formula, case, functional, d(Ce–O_sulfuryl) [Å], shortest Ce–OH2 bond length [Å], greatest cerium–oxygen bond length to an aqua ligand [Å]
Ce(HSO4)(H2O)8³⁺ (aq), "tricapped trigonal prismatic, singlet, ligand bound by 1 sulfuryl O, protonated at sulfuryl O; ligand, in any protonation state: sulfate", B3LYP-D4/C-PCM with no outer waters, 2.312, 2.420, 2.573